## MgPb$_2$SSe$_2$(100) surface [Imm2], film thickness 8.1 Å
LDA results
calculated direct band gap: 1.438 eV

## PtPdTe$_3$Se [P3m1], isolated sheet, N = 3 layers
PBEsol results
remark: doubtful
work function Φ: 5.28 eV

## InAl$_2$As$_3$ [P3m1], neutral vacant aluminum site (site 4 of 4), 36-atom supercell
RS-DDH results
remark: doubtful: the moment doesn't fit the electron count, so bands are partly filled on this k-mesh
calculated width of the largest electronic gap close to E$_F$: 0.283 eV
calculated energy separation between the highest filled and lowest empty states: 0.000 eV
total spin magnetic moment of the cell: 0.500 Bohr magnetons
highest spin magnetic moment among all atomic sites: 0.056 Bohr magnetons

## W3ReSSe7 [P1], V substituting for W (next to 2 S and 4 Se), 1 in 6
HSE06+D3(BJ) results
DOS within ~0.4 eV of E$_F$: 0.180 states/eV per atom

## Ag$_3$MnP$_2$O$_8$ [P-1], neutral oxygen self-interstitial, 42-atom supercell
DD-r2SCANH results
remark: doubtful: the run may have ended in a false, metastable or unconverged electronic or spin state
total spin magnetic moment of the cell: 14 Bohr magnetons

## VSe2 [Cmce], sheet, 2 layers
r2SCAN+D3(BJ) results
CBM depth below vacuum: 5.26 eV

## Mg$_5$Au$_4$Ge [P4/mmm]
r2SCAN+SOC results
remark: doubtful
DOS within ~0.4 eV of E$_F$: 0.259 states/eV per atom

## Ru$_2$CoCu$_2$Al$_5$ [P4mm], substitutional nickel impurity at the cobalt site, 1/4 substitution
PBEsol results
spin polarisation in the vicinity of the Fermi level: -1.01 %
highest spin magnetic moment among all atomic sites: 0.383 Bohr magnetons

## Ti$_3$VB$_4$ [Cm]
r2SCAN results
mean atomic volume: 10.2 Å3/atom

## TiTa(100) surface [Cmmm], film thickness 4.6 Å
r2SCAN+SOC results
work function Φ: 4.47 eV

## ScMoNi6 [Pmm2]
r2SCAN results
DOS within ~0.4 eV of E$_F$: 0.814 states/eV per atom

## ordered In$_{0.25}$Ga$_{0.75}$N [Pmm2], neutral vacant nitrogen site (next to 2 Ga and 2 In), 32-atom supercell
LDA results
remark: doubtful
total spin magnetic moment of the cell: 0.041 Bohr magnetons
highest spin magnetic moment among all atomic sites: 0.004 Bohr magnetons

## In2Si2O7 [C2/m], Mo substituting for In, 1 in 6
r2SCAN results
remark: doubtful: two programs disagree under PBEsol
highest spin magnetic moment among all atomic sites: 1.959 Bohr magnetons

## LaRuFeSi$_2$(100) surface [I-4m2], film thickness 8.2 Å
PBEsol+DMFT results
largest paramagnetic-state d-shell local moment at long times: 1.948 Bohr magnetons
highest instantaneous on-site magnetic moment of the d electrons: 2.340 Bohr magnetons

## Ba2La2CoTe2O12 [R-3], neutral F interstitial, 38-atom cell
r2SCAN+rVV10 results
total spin magnetic moment of the cell: 7 Bohr magnetons
highest spin magnetic moment among all atomic sites: 2.946 Bohr magnetons

## Fr$_2$WOCl$_5$(100) surface [I4mm], film thickness 10.7 Å
HISS results
DOS within ~0.2 eV of E$_F$: 0.532 states/eV per atom

## ZrTa2AlC2 [P63/mmc], neutral O interstitial, 48-atom cell
r2SCAN+rVV10 results
remark: doubtful: the average over energy may be far from the value at the Fermi level itself, and can even change the other way
DOS within ~0.4 eV of E$_F$: 0.264 states/eV per atom

## BaMg5Au2 [Immm]
r2SCAN results
DOS within ~0.2 eV of E$_F$: 0.553 states/eV per atom

## RaHN [I4mm], neutral vacant nitrogen site, 24-atom supercell
HSE06 results
calculated width of the largest electronic gap close to E$_F$: 2.026 eV
calculated energy separation between the highest filled and lowest empty states: 0.000 eV

## Ru$_2$IrCuAl$_2$ [P4/mmm]
BEEF-vdW results
lowest optical-branch frequency at the BZ center (negative for an imaginary mode): 102.6 cm-1

## Co$_3$Al(110) surface [Fm-3m], film thickness 7.9 Å
LDA results
remark: doubtful: it includes the strain energy of another functional's geometry
γ$_{surf}$: 2.53 J/m2

## Mn5Si3-type Y$_5$Si$_3$, substitutional palladium impurity at the silicon site, 1/12 substitution
HSE06 results
DOS within ~0.4 eV of E$_F$: 0.495 states/eV per atom

## InGa$_2$TeSe$_2$ [Cm]
LDA results
remark: doubtful: it includes the strain energy of another functional's geometry
E$_f$: -0.44 eV per atom

## Y3AuAl3Si2 [P31m]
r2SCAN+SOC results
DOS within ~0.4 eV of E$_F$: 0.423 states/eV per atom

## Bi3AsS6 [Cmc21], Te substituting for S (next to 1 As and 3 Bi), 1 in 24
r2SCAN results
ΔE$_{sub}$: 0.29 eV

## Ti$_3$Se$_4$ [P6$_3$/m], substitutional tungsten impurity at the titanium site, 1/12 substitution
PET-OMat-S (machine-learned potential) results
ΔE$_{sub}$: 2.51 eV

## HfAu4Ga [Cmmm], (100) surface, 4.9 Å film
HSE06 results
remark: doubtful: it includes the strain energy of another functional's geometry
γ$_{surf}$: 0.97 J/m2

## MoOCl$_4$ [I4]
rev-vdW-DF2 results
calculated VBM–CBM gap: 1.25 eV

## LaHf$_2$Ir$_2$ [I4/mmm], substitutional platinum impurity at the iridium site, Pt doping level: 25%
r2SCAN results
lattice parameter along the a axis: 4.542 angstrom
unit cell dimension c: 10.94 angstrom
average nearest-neighbor distance at the 5-coordinate dopant site: 2.694 angstrom
volume change per atom: 0.663 %

## Zr$_6$CoSe$_2$ [P31m]
PBEsol results
lattice parameter along the a axis: 7.418 angstrom
unit cell dimension c: 3.533 angstrom

## HfTl2Ga [Fmmm]
PET-MAD-S 1.6 (machine-learned potential) results
Voigt–Reuss–Hill shear modulus: 33.95 GPa
Young's modulus (Voigt–Reuss–Hill average): 88.52 GPa
elastic stiffness c11: 124.4 GPa
elastic stiffness c12: 82.22 GPa
elastic stiffness c13: 39.49 GPa
elastic stiffness c33: 115.0 GPa

## GeAs$_2$Te$_4$ [R-3m], substitutional ruthenium impurity at the germanium site, 1/4 substitution
LDA+SOC results
calculated energy separation between the highest filled and lowest empty states: 0.104 eV